First-principles data

formula & space group & system & method & remark & result \\
\hline
trigonal Sr6Mn2TiGe3O18 & P-3m1 & - & DFT (r2SCAN) & - & crystal density 5.92 g/cc; E_hull (compound itself excluded from the hull) 47 meV/atom; E_coh 5.49 eV atom⁻¹ \\
orthorhombic Hf2TaWC4 & Pmmn & - & DFT (PBEsol) & - & compression modulus 310 GPa \\
monoclinic OsIrSiP7 & Pc & (11-1) facet & DFT (r2SCAN) & may be polar & γ_surf 1.45 J/m^2 \\
Th2Ge3Te & Ama2 & - & DFT (r2SCAN) & - & net magnetic moment μ 0.00 Bohr magnetons per atom \\
triclinic CsLiSn2 & P-1 & - & r²SCAN+rVV10 & - & net magnetic moment μ 0.00 Bohr magnetons per atom \\
trigonal GaGeAsO6 & P312 & (0001) facet & band alignment in G0W0 (on r²SCAN's bands) & - & ionization energy (G0W0) 10.57 eV; E_vac − E_CBM (G0W0, most stable face) 6.08 eV \\
AcBO3 & P21/m & - & DFT (r2SCAN) & - & elastic shear modulus 43 GPa; elastic modulus 113 GPa \\
Cd3In3As2PSe3 & P3m1 & - & DFT (r2SCAN) & - & mean atomic volume 28.2 A^3/atom \\
trigonal ZrRh3Au2 & P-3m1 & - & DFT (r2SCAN) & - & net magnetic moment μ 0.00 Bohr magnetons per atom \\
orthorhombic CeZr5N8 & Pmn21 & neutral V_N defect, N-rich & DFT (r2SCAN) & - & formation enthalpy 2.18 eV \\
K2NiSb2 & Cmcm & - & DFT (r2SCAN) & - & mean atomic volume 31.3 A^3/atom \\
hexagonal BaHfTe2 & P63/mmc & (10-10) facet & r²SCAN+rVV10 & - & γ_surf 0.53 J/m^2 \\
cubic NiRu15Si16 & Fm-3m & - & DFT (r2SCAN) & - & mean atomic volume 12.3 A^3/atom \\
tetragonal Nb4WSi3 & I4/mcm & - & DFT (r2SCAN) & - & mean atomic volume 15.6 A^3/atom \\
monoclinic NiTh2S4 & P21 & - & DFT (r2SCAN) & - & elastic shear modulus 38 GPa; elastic modulus 98 GPa \\
cubic V3Ru & Fm-3m & - & DFT (r2SCAN) & - & mean atomic volume 13.1 A^3/atom \\
La2NiBi & Pnma & - & DFT (PBEsol) & - & net magnetic moment μ 0.00 Bohr magnetons per atom \\
monoclinic OsGe2 & C2/m & - & DFT (r2SCAN) & - & net magnetic moment μ 0.00 Bohr magnetons per atom \\
rhombohedral Ti24Ge5N21 & R3m & - & DFT (r2SCAN) & - & elongation of the Wulff shape 1; flatness of the equilibrium crystal habit 10.60; Wulff area fraction of the main facet family 85 %; Wulff-averaged surface energy 0.53 J/m^2; sphericity of the equilibrium crystal shape 0.42 \\
SrSmCdPSe2 & Pnma & no spin & r²SCAN+rVV10 & - & mean atomic volume 26.1 A^3/atom \\
CaGd3Tb4N8 & Cmmm & - & DFT (r2SCAN) & - & crystal density 8.66 g/cc; E_hull (compound itself excluded from the hull) 27 meV/atom; DOS at the Fermi level 0.21 per eV per atom \\
rhombohedral Ir8O & R-3m & - & DFT (r2SCAN) & - & elastic shear modulus 143 GPa; elastic modulus 367 GPa \\
NbAs & P-6m2 & - & DFT (r2SCAN) & - & net magnetic moment μ 0.00 Bohr magnetons per atom \\
trigonal SrTh2SiBi2 & P-3m1 & - & r²SCAN+rVV10 & - & mean atomic volume 33.1 A^3/atom \\